Calculated properties

- LiFeN (P63mc), +1.5% uniaxial strain along [0001]: PBE calculated band gap 0.16 eV
- Ta$_5$N$_6$ (P6$_3$/mcm), +3% biaxial strain in the (10-10) plane: PBEsol c lattice constant 10.66 Å, ρ 13.14 g/cm3, average nearest-neighbor distance 2.152 Å, minimum first-shell coordination distance d$_{min}$ of N 2.134 Å, distance from N to its farthest first-shell neighbor 2.234 Å, strain along the (10$\bar{1}$0) plane normal -1.793 %; vs experiment: unstrained Ta5N6 (hexagonal, P63/mcm): a = 5.16, c = 10.27 Å (X-ray and neutron diffraction)
- L12 PtNi$_3$, on the lattice of PtCu3: SevenNet-0 (machine-learned potential) (remark: without LO-TO splitting) ω$_{max}$(Γ) 214 cm^-1
- Pb3MgSe4 (R-3m): PBE volume 27.7 Å3/atom